Computed values

Cs3AuH4 [Imm2] by r2SCAN+rVV10 -> splitting of the top two valence bands 0.05 eV
AgIn2Te3At [Cm] by r2SCAN+rVV10 -> splitting of the top two valence bands 0.17 eV
RbAg2BiCl6 [R3] by r2SCAN+rVV10 -> splitting of the top two valence bands 0.00 eV
CsAuP2S7 [C2/c] by r2SCAN+rVV10 -> splitting of the top two valence bands 0.00 eV
Cu2TiSe3 [C2/m] by DFT-r2SCAN -> splitting of the top two valence bands 0.02 eV
Cs2LaBiSe4 [P2/m] by r2SCAN+rVV10 -> splitting of the top two valence bands 0.39 eV
NaMoSbO5 [P21/c] by DFT-r2SCAN -> splitting of the top two valence bands 0.00 eV
La(CN2)Cl [P21/m] by DFT-r2SCAN -> splitting of the top two valence bands 0.00 eV
Ba4AgTa3O12 [Im-3m] by DFT-r2SCAN -> splitting of the top two valence bands 0.00 eV
Zr2FePdBi2 [I-42d] by DFT-r2SCAN -> splitting of the top two valence bands 0.00 eV
RbNa2Ag3Sb2 [R-3m] by r2SCAN+rVV10 -> splitting of the top two valence bands 0.00 eV
Au2Ga2SeS3 [C2] by DFT-r2SCAN -> splitting of the top two valence bands 0.56 eV